DFT results

crystal & symmetry & functional & result \\
\hline
PdSb4O6 & Fd-3m & r²SCAN+rVV10 & formation energy -1.31 eV/atom \\
BaPd₂Al₂ & P4/nmm, tetragonal & r²SCAN & width of the hyperbolic range of photon energy 0.00 eV; chroma C* 13; lightness L* 86; redness a* -4; yellowness b* 12; least plasma energy over polarisations 3.18 eV \\
CF₄ & I4̄3m, cubic & rev-vdW-DF2 & formation energy -1.90 eV/atom \\
Li₂Mg₃SnB₄ & P3̄m1, trigonal & r²SCAN & magnetic moment 0.00 μB/atom \\